HSE06+D3(BJ) predicts that Hf3S2SeTe3 (R3) (-3% equibiaxial strain in (0001)) has a computed Eg of 0.00 eV.

HSE06 predicts that IrPt3Rh4 (R-3m) (at 4.5 GPa) has a computed Eg of 0.00 eV.

r²SCAN+SOC predicts that GaBi3SeTe5 (Pm) (remark: doubtful: the gap is so narrow that the bands may be crossed or inverted) has a computed Eg of 0.07 eV.

DD-RSH-CAM+SOC predicts that HfGeO4 (I41/a) (-1.2% biaxial strain in the (001) plane) has a computed Eg of 7.87 eV.

PBEsol gives Na2NiZnO4 (P2/m) (+1.2% uniaxial strain along [100]) a computed Eg of 0.00 eV.

HSE06 predicts that LaYCN2O2 (P3m1) has a computed Eg of 5.14 eV.

HSE06 gives Pb4Br4ICl3 (Cm) a computed Eg of 3.51 eV.

r²SCAN gives MgAl2SeS2Te (P1) a computed Eg of 2.80 eV.

HSE06 gives MoRh2 (Immm) a computed Eg of 0.00 eV. Experiment gives MoRh2 (ε, hexagonal, P63/mmc) a band gap of 0 eV (a metal, no gap).

LDA gives Ca2Mg2AsS2Cl (Imm2) a computed Eg of 1.56 eV.

HSEsol predicts that α-cristobalite SiO2 (P41212) (+3% uniaxial strain along [001]) has a computed Eg of 7.35 eV. When unstrained SiO2 (quartz, P3121) is measured, the band gap is 9.0 eV (approximate).

HSE06 predicts that half-Heusler LuNiSb has a computed Eg of 0.36 eV.

HSEsol predicts that MnP-type nickel monogermanide has a computed Eg of 0.00 eV.

SCAN+rVV10 predicts that TiIrRhIn (I-4m2) (-1% equibiaxial strain in (001)) has a computed Eg of 0.00 eV.

rVV10 gives Zr3S3SeTe2 (Cm) (+3% biaxial strain in the (001) plane, other dimensions held) (remark: doubtful: the gap is so narrow that the bands may be crossed or inverted) a computed Eg of 0.11 eV.

HSE06 predicts that Cs3PS3 (R3m) (uniaxially strained by +1.5% along [1-100], zero transverse strain) has a computed Eg of 3.29 eV.

PBEsol predicts that CdZn4Se4Te (R3m) (+1.6% equibiaxial strain in (11-20), other strain components zero) has a computed Eg of 0.00 eV.

HSE12s+SOC gives Ta2Nb2CN (P3m1) (+1% biaxial strain in the (11-20) plane) a computed Eg of 0.00 eV.

HSE06 gives Cu4SiGeS6 (Cm) a computed Eg of 0.76 eV.

HISS+SOC predicts that HfNbMo2 (P4/mmm) has a computed Eg of 0.00 eV.

DD-RSH-CAM gives Rb2PtSe2 (Immm) a computed Eg of 2.74 eV.

rSCAN predicts that K2NiF4-type rubidium tetrachlorocadmate has a computed Eg of 3.81 eV.

vdW-DF-cx gives SrO4Br2 (Ccce) (fixed SrO4Cl2 cell) (remark: doubtful: it relaxed to a cell whose proportions differ from the given one's by over 8%) a computed Eg of 1.00 eV.

HSE06 gives La5Ag (P4/mmm) a computed Eg of 0.00 eV.